Computed values

[r²SCAN+SOC] MoN6Nb2Zr3 (space group P-6m2): energy of formation = -1.37 eV/atom
[PBEsol] MgCu3Zn2 (space group P63/mmc): energy of formation = -0.09 eV/atom
[r2SCAN] Rb2CaZn2Se4 (space group C2/m): energy of formation = -1.39 eV/atom
[BEEF-vdW] BaSr4Ca (space group P4/mmm) (remark: doubtful: it includes the strain energy of another functional's geometry): energy of formation = 0.01 eV/atom
[LDA] As2Ga3P (space group C2) (remark: doubtful: it includes the strain energy of another functional's geometry): energy of formation = -0.33 eV/atom
[PBEsol] Hf2NiSi2 (space group P4/mbm): energy of formation = -0.83 eV/atom
[LDA] Al5RhY (space group P4/mmm): energy of formation = -0.66 eV/atom
[optB88-vdW] CaN6Y3Zr2 (space group C2/m) (remark: doubtful: it includes the strain energy of another functional's geometry): energy of formation = -2.15 eV/atom
[SevenNet-l3i5 (machine-learned potential)] ordered ZnS0.75Te0.25 (space group I-42m): energy of formation = -0.69 eV/atom
[r2SCAN] Au2GaSr (space group P63/mmc): energy of formation = -0.62 eV/atom
[TM] Fe4MoPt6W (space group I4/mmm) (remark: doubtful: it includes the strain energy of another functional's geometry): energy of formation = -0.23 eV/atom
[r2SCAN] Al2Au4CuMg (space group R-3m): energy of formation = -0.37 eV/atom
[r2SCAN] AgAu3Hg4S3Se (space group P1) (remark: doubtful: it relaxed to a cell whose proportions differ from the given one's by over 8%): energy of formation = -0.16 eV/atom
[PBEsol] Ga6InMg6Tl3 (space group C2): energy of formation = -0.05 eV/atom
[r²SCAN+D4] AsCaClZn (space group R-3m), nanosheet, number of layers: 1 (remark: doubtful: it includes the strain energy of another functional's geometry): energy of formation = -1.50 eV/atom
[HSE06+D3(BJ)] MoTe4V (space group Cm) (remark: doubtful: it includes the strain energy of another functional's geometry): energy of formation = -0.33 eV/atom
[PET-OMat-S (machine-learned potential)] MnRh6Cd4In (space group Amm2): energy of formation = -0.12 eV/atom
[HSE06] CGaTi6 (space group R-3) (remark: doubtful: it includes the strain energy of another functional's geometry): energy of formation = -0.40 eV/atom
[PBEsol] PrCo2Si2 (space group I4/mmm): energy of formation = -0.80 eV/atom
[LDA] CS3Sc4 (space group Cmmm): energy of formation = -1.95 eV/atom
[r2SCAN] Co3Cu2 (space group R-3m): energy of formation = 0.09 eV/atom
[rVV10] PdNb2S2Se4 (space group C2/m), sheet, 1 layer: energy of formation = -0.65 eV/atom
[PBEsol] CaCuScSe3 (space group P21/m): energy of formation = -1.45 eV/atom
[r2SCAN] CeGa6Ir2La (space group Amm2): energy of formation = -0.71 eV/atom
[r²SCAN+SOC] Br2ClCs3 (space group P-3m1) (remark: doubtful: it includes the strain energy of another functional's geometry): energy of formation = -2.16 eV/atom
[r2SCAN] AlMn (space group I41/amd) (remark: doubtful: it includes the strain energy of another functional's geometry): energy of formation = -0.29 eV/atom; vs expt.: AlMn (phase not stated): formation enthalpy -43.4 kJ/mol
[r²SCAN+D3(BJ)] SrCa3Pd4Cu2Ge6 (space group Cm) (remark: doubtful: it includes the strain energy of another functional's geometry): energy of formation = -0.64 eV/atom
[r²SCAN+rVV10] Co4Ge4V3W (space group Pm): energy of formation = -0.19 eV/atom
[HSE06] LaPd7As2 (space group I4/mmm) (remark: doubtful: it includes the strain energy of another functional's geometry): energy of formation = -0.73 eV/atom
[r2SCAN] HfNiSi2Ti (space group Pmc21): energy of formation = -0.77 eV/atom
[optB88-vdW] PtRhNiAl3 (space group I4/mmm): energy of formation = -0.89 eV/atom
[r²SCAN+SOC] Ta2Mo9 (space group P-1) (remark: doubtful: it includes the strain energy of another functional's geometry): energy of formation = -0.11 eV/atom